Simulation summary

We ran r2SCAN meta-GGA on C10H10AuN2S8 (No. 2) (remark: doubtful: it includes the strain energy of another functional's geometry) and found that its formation energy from the elements is 0.0 eV/atom.